Simulation summary

Within PET-MAD-S 1.6 (machine-learned potential), Nb6 Ti1 V1 (#123) is found to have an elastic constant C44 of 16.49 GPa, a Hill-averaged Poisson ratio of 0.418, an isotropic aggregate VP of 4.439 km/s, an isotropic aggregate VS of 1.665 km/s and a θD from elastic constants of 216.6 K.

Within PET-MAD-S 1.6 (machine-learned potential), N2 Nb1 V1 (#174) is found to have an elastic constant C44 of 201.5 GPa, a Hill-averaged Poisson ratio of 0.181, an isotropic aggregate VP of 8.842 km/s, an isotropic aggregate VS of 5.520 km/s and a θD from elastic constants of 847.0 K.

Within PET-OMat-S (machine-learned potential), Co1 Nb2 Ru1 (#123) is found to have an elastic constant C44 of 65.50 GPa, a Hill-averaged Poisson ratio of 0.407, an isotropic aggregate VP of 5.179 km/s, an isotropic aggregate VS of 2.048 km/s and a θD from elastic constants of 278.1 K.

Al2 N6 Sc3 Y1 (#164) was studied in PBEsol, where its elastic constant C44 equals 136.9 GPa, its Hill-averaged Poisson ratio equals 0.232, its isotropic aggregate VP equals 9.236 km/s, its isotropic aggregate VS equals 5.458 km/s and its θD from elastic constants equals 816.0 K.